{"formula": "ordered Ti2Mo0.5W0.5SeTe5", "sg": "Cm", "xc": "DFT-HSE06", "remark": "doubtful: it includes the strain energy of another functional's geometry", "formation enthalpy [eV/atom]": -0.55}
{"formula": "K2CN2", "sg": "C2/m", "xc": "PBEsol+D3(BJ)", "remark": "doubtful: it includes the strain energy of another functional's geometry", "formation enthalpy [eV/atom]": -0.60}
{"formula": "ordered Hf2CSi0.5Ge0.5", "sg": "P-6m2", "xc": "MACE-MPA-0 (machine-learned potential)", "formation enthalpy [eV/atom]": -0.84}
{"formula": "GeBiTe3", "sg": "P21/m", "xc": "rVV10", "formation enthalpy [eV/atom]": -0.11}
{"formula": "Fr2Na3I5", "sg": "C2/m", "xc": "PET-MAD-S 1.6 (machine-learned potential)", "formation enthalpy [eV/atom]": -1.68}
{"formula": "ordered Sn0.25Ge0.25Si0.5O2", "sg": "Pm", "xc": "SevenNet-l3i5 (machine-learned potential)", "formation enthalpy [eV/atom]": -2.02}
{"formula": "Ti2NbTe6", "sg": "C2/m", "xc": "HSE06+D3(BJ)", "formation enthalpy [eV/atom]": -0.69}
{"formula": "Au3Zn", "sg": "P-6m2", "xc": "SevenNet-0 (machine-learned potential)", "formation enthalpy [eV/atom]": -0.13}
{"formula": "BaAlNbO5", "sg": "C2/c", "xc": "DFT-r2SCAN", "formation enthalpy [eV/atom]": -3.23}
{"formula": "LaScAgGa", "sg": "F-43m", "xc": "TM", "remark": "doubtful: it includes the strain energy of another functional's geometry", "formation enthalpy [eV/atom]": -0.36}
{"formula": "Ta2Nb2C3", "sg": "R-3m", "xc": "r2SCAN+SOC", "remark": "doubtful: it includes the strain energy of another functional's geometry", "formation enthalpy [eV/atom]": -0.69}
{"formula": "Hf12IrPt3", "sg": "Fm-3", "xc": "PET-MAD-S 1.6 (machine-learned potential)", "formation enthalpy [eV/atom]": -0.53}
{"formula": "TaIrCu3Ni", "sg": "R3m", "xc": "LAK", "remark": "doubtful: it includes the strain energy of another functional's geometry", "formation enthalpy [eV/atom]": -0.13}
{"formula": "Zr2TiPd3GeSi2", "sg": "Imm2", "xc": "DFT-PBEsol", "formation enthalpy [eV/atom]": -0.77}
{"formula": "ScAgHfS4", "sg": "Imma", "xc": "WC", "remark": "doubtful: it includes the strain energy of another functional's geometry", "formation enthalpy [eV/atom]": -1.44}
{"formula": "Hf2CS", "sg": "R3m", "xc": "PET-OMAD-S (machine-learned potential)", "formation enthalpy [eV/atom]": -1.41}